DFT (r2SCAN) predicts that the hcp Ru(0001) / Y-terminated C15 Al2Y(111) junction (listed from the bottom up, matched at 4:1 surface cells, strained by up to 1.3%, close-packed rows parallel) (remark: an idealized interface) has a net Bader charge per area of the lower Ru of -10.9 e/nm² and a net Bader charge per area of the upper Al2Y of 10.9 e/nm². DFT (r2SCAN) predicts that the hcp Ru(0001) / D513 Cu2Al3(11-20) junction (listed from the bottom up, matched at 11:2 surface cells, strained by up to 2%, each crystal's close-packed rows turned from the last one's by 1°) (remark: an idealized interface) has a net Bader charge per area of the lower Ru of -7.1 e/nm² and a net Bader charge per area of the upper Cu2Al3 of 7.1 e/nm².